Simulation summary

Crystal; Functional; Shortest bond from adsorbate C to surface Rh [Å]; Shortest bond from adsorbate H to surface Rh [Å]; Longest C-C bond length within the adsorbate [Å]; C-H bond length within the adsorbate [Å]
cyclic C(CH3)CH2CH2CH2CH2 adsorbed on the Rh(211) surface; rev-vdW-DF2; 2.11; 1.84; 1.54; 1.25